Simulation summary

Calculations on the (013) surface of orthorhombic MnPd$_2$ [Pnma] with PET-MAD yield an adsorption energy of intact CO$_2$ from a machine-learned potential, with geometries optimized by the same potential of -1.84 eV.